r²SCAN gives a neutral Zn vacancy (site 1 of 6) in CdZn3O4 (Pm) (32-atom cell, from the pure elements) a defect formation energy of 6.2 eV. GGA-PBEsol predicts that a neutral Au-on-Pt antisite (AuPt) (next to 1 Au and 11 Pt) in Pt$_{8}$Au (I4/mmm) (27-atom supercell, Pt-rich conditions) has a defect formation energy of -0.1 eV.